{"compound": "wurtzite GaN", "space_group": "P63mc", "system": "Zr on Ga's site, charge +1", "method": "HSE06", "remark": "from a small supercell, whose images affect the defect strongly", "Zr–N distance to the 3 nearest N neighbors [angstrom]": 2.04, "k_stretch(Zr–N) for the 3 nearest N atoms [eV/Å²]": 14.1, "Zr–N distance (4th nearest N atom) [angstrom]": 2.06, "k_stretch(Zr–N) for the 4th nearest N [eV/Å²]": 12.5}
{"compound": "reaction CNH2* → NH2* + C* on N-terminated ε-TaN(10-11)", "method": "rev-vdW-DF2", "remark": "this method missed its lab check", "activation energy from the adsorbed reactant [eV]": 1.12}
{"compound": "HCl adsorbed on the O-precovered Al-terminated θ-CuAl2(001) surface (13.7 O atoms/nm²)", "system": "lateral cell area: 1.46 nm²", "method": "RPBE//rev-vdW-DF2", "remark": "the same calculation in rev-vdW-DF2 missed its lab check on clean surfaces; the surface itself rearranges; the layer rearranges into a lower form than its reference; an adsorbed state may be short-lived; the layer has a lower arrangement that the search missed; may include a further rebuilding of the surface; it binds differently on the clean surface", "change in adsorbate binding energy from the clean surface (positive = weakened, negative = strengthened) [eV]": 0.80}
{"compound": "Al 6-mer on Si(111) with a complete CH3 termination of one CH3 on every top Si atom", "system": "lowest-energy structure found, unreacted with the surface", "method": "r²SCAN+rVV10", "remark": "this method missed its lab check", "binding energy per atom relative to isolated adatoms (positive = bound) [eV]": 1.93, "formation energy per atom relative to the bulk metal [eV]": 1.58, "average energy per atom needed to remove all atoms of the cluster from the surface to vacuum as free atoms [eV]": 2.16, "fragmentation energy into adsorbed clusters of 4 and 2 atoms [eV]": 4.04, "fragmentation energy into adsorbed clusters of 3 and 3 atoms [eV]": 4.02}
{"compound": "vapor-phase elimination of atomic Cl from SiH2ClBr to give SiH2Br", "method": "PBE0-D3(BJ)//ωB97X-D3(BJ)", "remark": "not checked against measurements", "bond dissociation energy D_0 [eV]": 4.56}
{"compound": "monoclinic ordered Ga0.125Al0.875N", "space_group": "Cm, #8", "system": "interstitial Zn atom, atomically ordered alloy", "method": "DD-RSH-CAM", "remark": "a charge may not be stable; a lower state may be missing; this method missed its lab check", "(0/2-) thermodynamic transition level above the valence band edge [eV]": 5.73, "(0/2-) thermodynamic transition level below the conduction band edge [eV]": 0.26}
{"compound": "amorphous In-Ga-Zn oxide (In:Ga:Zn = 2:1:1)", "system": "O atom (bonded to 4 In at 2.10 to 2.30 Å), defect-free, quenched sample 7", "method": "LAK on r²SCAN geometries", "remark": "such values missed their lab check; a learned potential made the glass", "¹⁷O C_Q [MHz]": -2.29}
{"compound": "amorphous In-Ga-Zn oxide (In:Ga:Zn = 4:2:3)", "system": "O atom (neighbours Ga at 1.84 Å (which has 4 O), Ga at 1.84 Å (4 O), In at 2.20 Å (6 O)), defect-free, quenched sample 3, 1 eV broadening, energy scale calibrated to ZnO's measured peak", "method": "r²SCAN with a full core hole", "remark": "not checked against measurements; a learned potential made the glass", "cross section at the 1st of 3 maxima in the O K-edge NEXAFS spectrum [Mb]": 1.26, "cross section at the 2nd of 3 maxima in the O K-edge NEXAFS [Mb]": 0.95, "O K-edge NEXAFS cross section at the 3rd of 3 maxima [Mb]": 0.35}